We ran DFT (r2SCAN) on a neutral Sn-on-S antisite defect (site 3 of 7) in Pb₄Sn₃S₇ [Imm2] (28-atom cell, μ_i = μ_i(pure element)) and found that its formation energy is 2.7 eV.

We ran PET-MAD-S 1.6 (machine-learned potential) on a neutral Pd vacancy in Hf3Pd4Bi2Sb2 [Fmm2] (33-atom cell, from the pure elements) and found that its formation energy is 1.6 eV.

When a neutral Rh-on-Ga antisite defect in Mg₃RhPd₂Ga₃ [P6̄2m] (27-atom cell, μ_i = μ_i(pure element)) is calculated with MS0 (remark: doubtful: it includes the strain energy of another functional's geometry), the formation energy is 0.9 eV.

When a neutral vacant Br site in KSrBr₃ [R3̄] (30-atom cell, μ_i = μ_i(pure element)) is calculated with PET-OMat-S (machine-learned potential), the formation energy is 3.8 eV.

When a neutral C vacancy (site 3 of 4) in TaNbC2 [P2/m] (24-atom cell, from the pure elements) is calculated with DFT-PBEsol, the formation energy is 0.4 eV.

When a neutral Ni vacancy in PdNi2Se2 [C2/m] (40-atom cell, from the pure elements) is calculated with DFT-PBEsol, the formation energy is 0.6 eV.

We ran SOGGA on neutral interstitial Li in ordered Sn₀.₀₆₂₅Ge₀.₃₇₅Si₀.₅₆₂₅ [Pm] (32-atom cell, μ_i = μ_i(pure element)) (remark: doubtful: it includes the strain energy of another functional's geometry) and found that its formation energy is -0.1 eV.

We ran SOGGA11 on a neutral N vacancy (site 2 of 2) in Zr4N3 [C2/m] (42-atom cell, Zr-rich) (remark: doubtful: it includes the strain energy of another functional's geometry) and found that its formation energy is 0.0 eV.

We ran TM on a neutral vacant Ag site (site 2 of 2) in Mg₅LaAg₄ [P4/mmm] (40-atom cell, μ_i = μ_i(pure element)) (remark: doubtful: it includes the strain energy of another functional's geometry) and found that its formation energy is 1.0 eV.

We ran HSE06+D3(BJ) on a neutral Zr vacancy in HfZrS4 [C2/c] (36-atom cell, from the pure elements) (remark: doubtful: it includes the strain energy of another functional's geometry) and found that its formation energy is 9.7 eV.

We ran PET-OMat-S (machine-learned potential) on a neutral vacant Zn site in Hg₃ZnS₂Se₂ [Pmm2] (32-atom cell, μ_i = μ_i(pure element)) and found that its formation energy is 2.7 eV.

We ran r²SCAN+SOC on a neutral Ta-on-vanadium antisite defect in TaVAl [Imma] (36-atom cell, μ_i = μ_i(pure element)) (remark: doubtful: it includes the strain energy of another functional's geometry) and found that its formation energy is 0.5 eV.

We ran DFT (r2SCAN) on a neutral P vacancy (site 3 of 3) in InGa6P7 [R3] (28-atom cell, from the pure elements) and found that its formation energy is 3.5 eV.

We ran MACE-MPA-0 (machine-learned potential) on a neutral vacant Ni site (next to 2 Co, 4 Fe and 6 Ni) in Fe₃Co₂Pt₃Ni₄ [Pm] (24-atom cell, μ_i = μ_i(pure element)) and found that its formation energy is 1.8 eV.

When a neutral Ag-on-Ir antisite in MgIrAgIn [F-43m] (32-atom cell, from the pure elements) is calculated with OFR2 (remark: doubtful: it includes the strain energy of another functional's geometry), the formation energy is 0.3 eV.

We ran r²SCAN+SOC on a neutral Mo-on-Nb antisite defect in NbWMo₆ [P4/mmm] (32-atom cell, μ_i = μ_i(pure element)) and found that its formation energy is 0.4 eV.

When a neutral vacant N site (site 5 of 5) in Ti₅NbCN₅ [P3m1] (48-atom cell, μ_i = μ_i(pure element)) is calculated with DFT (r2SCAN), the formation energy is 3.1 eV.

When a neutral vacant S site (site 6 of 10) in NbW₄S₁₀ [Cm] (30-atom cell, μ_i = μ_i(pure element)) is calculated with r²SCAN-L (remark: doubtful: it includes the strain energy of another functional's geometry), the formation energy is 3.0 eV.

We ran DFT (r2SCAN) on a neutral vacant As site in LaRu₂SiAs [I4mm] (25-atom cell, μ_i = μ_i(pure element)) and found that its formation energy is 4.7 eV.

When a neutral vacant Zn site (site 2 of 2) in ordered Mg₀.₂₅Zn₀.₇₅Rh [R3̄m] (32-atom cell, μ_i = μ_i(pure element)) is calculated with SOGGA11 (remark: doubtful: it includes the strain energy of another functional's geometry), the formation energy is 2.7 eV.

We ran DFT (r2SCAN) on a neutral vacant Ni site (site 2 of 3) in Ni₃Cu [I4/mmm] (supercell of 32 atoms, under nickel-rich conditions) and found that its formation energy is 1.4 eV.

We ran DFT (r2SCAN) on a neutral Mg-on-Nb antisite in MgNbPd6 [P4/mmm] (32-atom cell, from the pure elements) and found that its formation energy is 0.4 eV.

We ran WC on a neutral Sc-on-Ni antisite in Sc2NiZn3 [R-3m] (24-atom cell, from the pure elements) (remark: doubtful: it includes the strain energy of another functional's geometry) and found that its formation energy is 0.8 eV.

We ran PBEsol+D3(BJ) on a neutral vacant F site (site 3 of 4) in InNH₅OF₄ [P1̄] (24-atom cell, μ_i = μ_i(pure element)) (remark: doubtful: it includes the strain energy of another functional's geometry) and found that its formation energy is 5.0 eV.